DFT results

- hydrogen-terminated germanium (111) with one Ge-H bond per top-layer atom, etch step (*Ge)GeH2Cl → *GeH + GeHCl(g) (GeHCl leaving), periodic slab with a lateral area of 1.25 nm²: RPBE//r2SCAN+rVV10 (remark: r2SCAN+rVV10 missed its lab check on desorption) net energy change of the reaction ending in isolated products 1.06 eV
- surface-hydroxylated m-HfO2(-111) (2.3 OH_t and 2.3 OH_br per nm²), P atom (bonded to 3 Cl) of intact adsorbed PCl3, surface coverage 0.76 nm⁻²: r2SCAN ΔSCF on r2SCAN+rVV10 geometries (remark: not checked against measurements; at best metastable, as a reacted form is lower) initial-state contribution to the phosphorus 2p3/2 chemical shift from phosphorus with 3 bonded chlorine neighbours in PCl3 vapour 0.42 eV
- Nb_3 cluster on α-Al2O3(0001) hydroxylated with 15.3 bridging OH per nm², adsorption only, no surface reaction: r2SCAN+rVV10 (remark: this method missed its lab check; may include a change of the surface itself; rests on an intact structure that is metastable against reacting with the surface) energy difference between heaped or upright and flat-lying structures (former minus latter) -0.01 eV
- amorphous gallium-zinc oxide (1:2 Ga:Zn), O atom (bonded to 1 Ga and 3 Zn; 3.06 Å from the defect) at an O vacancy (charge +2; the missing O was bonded to 1 Ga and 2 Zn; nearest metals Zn at 1.7 Å, Ga at 2.6 Å, Zn at 3.1 Å, Zn at 3.2 Å and Ga at 3.3 Å): r2SCAN (remark: not checked against measurements; a learned potential made the glass; without the cell's charged background, about 0.2 eV higher per unit of positive charge; with the core hole its sign may differ) initial-state ΔBE(O 1s) vs. the O mean in the defect-free film 0.31 eV, O 1s binding energy shift in the initial-state approximation, relative to the same atom without the defect -0.08 eV
- Si segregant at the Σ11 (332)[1-10] STGB in fcc Al, Al substitutional site, 2.6 Å off the boundary plane, 1 solute/1.12 nm²: r2SCAN (remark: this method missed its lab check) ΔE_seg (bulk Al substitutional reference, negative = exothermic segregation) -0.16 eV
- clean (001) facet of m-ZrO2, etch step *OH + *OH → *O + H2O(g) (H2O forming from OH and a neighbouring OH; once the site has reacted with 2 HBr), lateral cell area of 1.07 nm²: RPBE//r2SCAN+rVV10 (remark: not checked against measurements; a higher saddle may lie on the way; the initial surface may have a lower form; the product is barely a minimum; the saddle covers only a later part of the step; the saddle covers only part of the step; the surface is metastable, as it has a lower form) reverse activation energy from the adsorbed products 0.02 eV
- amorphous In-Ga-Zn oxide (In:Ga:Zn = 2:3:1), O atom (bonded to 2 In and 2 Ga; to 1 In and 2 Ga without the defect; 3.60 Å from the defect) at interstitial H (charge +1; as a hydroxyl; nearest metals Ga at 2.5 Å, Ga at 2.6 Å, Ga at 2.6 Å, Zn at 2.7 Å and In at 2.8 Å): LAK on r2SCAN geometries (remark: such values missed their lab check; a learned potential made the glass; the sign means little, as η is near 1) ¹⁷O QCC (C_Q) 2.53 MHz
- aqueous reaction [TaO(OH)4(H2O)]⁻ + C9H7NO → [TaO(C9H6NO)(OH)3]⁻ + 2 H2O, ligand, in any protonation state: 8-hydroxyquinolinate: PBE0-D3(BJ)/SMD//B3LYP-D4 with 12 explicit outer waters (remark: not checked against measurements, and ωB97M-V/SMD's mean absolute error on binding constants is 2.5 log units) decimal logarithm of the equilibrium constant K at 25 °C 10.9
- amorphous indium-zinc oxide (1:5 In:Zn), O atom (bonded to 1 In and 3 Zn; 2.92 Å from the defect) at an O vacancy holding one H (charge +1; as H on metal; the missing O was bonded to 4 Zn; nearest metals Zn at 1.9 Å, Zn at 2.0 Å, Zn at 2.1 Å, Zn at 2.1 Å and Zn at 3.5 Å): HSE06 on r2SCAN geometries (remark: such values missed their lab check; a learned potential made the glass) ¹⁷O QCC (C_Q) 2.98 MHz
- reaction Mo(CH3C(O)CC(CH3)O)(acac)* → Mo(acac)* + CH3C(O)CC(CH3)O* on Mo(110) precovered with 11.4 O per nm², 1.75 nm² cell, acac: acetylacetonate: RPBE//rev-vdW-DF2 (remark: this method puts whole depositions too far uphill; the layer rearranges into a higher form than its reference, and a lower one may exist; an adsorbed state may be short-lived; the layer has a lower arrangement that the search missed) reaction energy with each species adsorbed separately -2.18 eV
- bixbyite indium oxide (#206), (Zr(In) + Al(In)) complex, charge state +1, on the In site with 6 O neighbors at 2.18 Å and the In site with 6 O neighbors at 2.13–2.23 Å: r2SCAN (remark: such values missed their lab check) initial-state ΔEB(O 1s), defective minus perfect crystal, for a single atom 3.0 Å from the defect centre (lower signed value of 2 site types there) 0.09 eV, initial-state ΔEB(O 1s) w.r.t. perfect crystal (one atom at r = 3.0 Å from defect center, higher-valued of 2 site types at this r) 0.39 eV, O 1s XPS binding energy shift from the pristine host (initial-state approximation, one atom 3.6 Å away from the defect center) 0.42 eV, O 1s core-electron binding energy shift ΔCEBE referenced to defect-free bulk (initial-state model, mean of 2 atoms at a distance of 3.7 Å from the defect centre) 0.45 eV, O 1s XPS binding energy shift from the pristine host (initial-state approximation, one atom 3.8 Å away from the defect center) 0.03 eV, O 1s XPS binding energy shift from the pristine host (initial-state approximation, one atom 3.9 Å away from the defect center) 0.35 eV
- one N2 molecule on a free-standing h-BN monolayer with a four-atom, N-centred triangular pore, each of the 6 pore-edge atoms saturated by one H: r2SCAN+rVV10 ΔZPVE at the translocation transition state (free gas as reference) 0.054 eV